InY2N3 (Immm, No. 71)
functional: PBEsol
remark: doubtful
direction-averaged hole mass m_h (harmonic mean): 0.543 m_e

ordered CdTe0.5S0.5 (P-4m2, No. 115)
functional: r2SCAN
direction-averaged hole mass m_h (harmonic mean): 0.246 m_e

Cu2O (Pn-3m)
functional: LDA
direction-averaged hole mass m_h (harmonic mean): 0.336 m_e
lab value: hole mass = 0.7 m_e

Bi3Ca6Br2Cl (P31m, No. 157)
functional: PBE+D3(BJ)
remark: doubtful
direction-averaged hole mass m_h (harmonic mean): 0.651 m_e

TaBiPb2O6 (Amm2, No. 38)
functional: LDA
direction-averaged hole mass m_h (harmonic mean): 0.680 m_e

ordered SnS1.25Se0.75 (Cm, No. 8), ε_biax = -1.5% in the (001) plane
functional: PBEsol
direction-averaged hole mass m_h (harmonic mean): 0.566 m_e
energy relative to the unstrained structure: 3.348 meV per atom
avg. in-plane stress (+ = tension): -1.462 GPa

GeZr2O6 (C2, No. 5)
functional: PBEsol
remark: doubtful
direction-averaged hole mass m_h (harmonic mean): 4.754 m_e

Zr2CaSrO6 (I-42m, No. 121)
functional: LDA
remark: doubtful
direction-averaged hole mass m_h (harmonic mean): 0.916 m_e

ordered Zr0.25Ti0.75O2 (Cm, No. 8), at 20 gigapascals
functional: PBE
direction-averaged hole mass m_h (harmonic mean): 0.852 m_e

AlInO3 (R3c, No. 161)
functional: PBE
remark: doubtful
direction-averaged hole mass m_h (harmonic mean): 2.808 m_e

AlGa2As3 (P3m1, No. 156), ε_biax = +2.4% in the (0001) plane
functional: PBEsol
remark: doubtful
direction-averaged hole mass m_h (harmonic mean): 0.479 m_e

SnTiCa2O6 (Amm2, No. 38)
functional: LDA+U
remark: doubtful
direction-averaged hole mass m_h (harmonic mean): 1.562 m_e